Calculated properties

RPBE//rev-vdW-DF2 gives the surface dissociation step AlH(CH3)2* + * → Al(CH3)2* + H* on Al/Co-terminated CoAl(110) (remark: this method puts whole depositions too far uphill) a reaction energy E_rxn, non-interacting separate adsorbates of -0.04 eV.

RPBE//rev-vdW-DF2 predicts that the Langmuir–Hinshelwood step CH* + O* → C* + OH* on Cu(111) (remark: not checked against measurements) has a reaction energy E_rxn, non-interacting separate adsorbates of 0.77 eV.

r²SCAN+rVV10 gives the reaction SiH2Cl* → SiH2* + Cl* (decomposition of an adsorbed fragment; the group's Cl moves to a surface Si atom that is three or more bonds from its site, and its Si atom bonds to a surface Si atom that is two bonds from its site) at the two atoms of one dimer (Si-SiH2Cl and Si-Cl) on otherwise clean Si(001)-2×1 with one P atom in the nearest like top site not bonded to the site (2.36 nm² surface cell) (remark: not checked against measurements) a best-site reaction energy to the product, among the sites sampled of -0.95 eV.

RPBE//rev-vdW-DF2 predicts that *SiBr2CH3 → *SiBrCH3 + *Br on t-WSi2(112) (tetragonal phase, Si-terminated) (remark: not checked against measurements) has a reaction energy E_rxn, non-interacting separate adsorbates of -0.26 eV.